First-principles data

Calculations on orthorhombic Y2Na2S2TeSe [Amm2] with PBEsol yield an E_form of -1.61 eV atom⁻¹.
With HSE06, we obtain for FeCo3Pt2 [P2/m] (remark: doubtful) an E_form of -0.44 eV atom⁻¹.
With HSE06, we obtain for Sr3LaFe4C4 [I4mm] an E_form of 0.40 eV atom⁻¹.
Calculations on cubic titanium aluminum nitride Ti3AlN4 [Pm-3m] with PBEsol yield an E_form of -1.70 eV atom⁻¹.
With r²SCAN, we obtain for cubic MgIrRhAl intermetallic [F-43m] an E_form of -0.83 eV atom⁻¹.
Calculations on Ba3Au2Hg2As4 [P-3m1] with MACE-MPA-0 (machine-learned potential) yield an E_form of -0.71 eV atom⁻¹.
With r²SCAN, we obtain for tetragonal sodium potassium cadmium arsenide NaKCd2As2 [P4mm] an E_form of -0.50 eV atom⁻¹.
With r²SCAN, we obtain for ScZn4Al [F-43m] an E_form of -0.14 eV atom⁻¹.
Calculations on tetragonal CsK4CuO2Se [P4/mmm] with PBEsol yield an E_form of -1.09 eV atom⁻¹.
With LAK, we obtain for hexagonal lutetium copper oxide LuCuO2 [P63/mmc] (remark: doubtful: it includes the strain energy of another functional's geometry) an E_form of -2.69 eV atom⁻¹.
Calculations on orthorhombic Zn2SbTe [Amm2] with r²SCAN yield an E_form of -0.05 eV atom⁻¹.
Calculations on orthorhombic barium calcium oxide BaCa2O3 [Immm] with PBEsol yield an E_form of -2.79 eV atom⁻¹.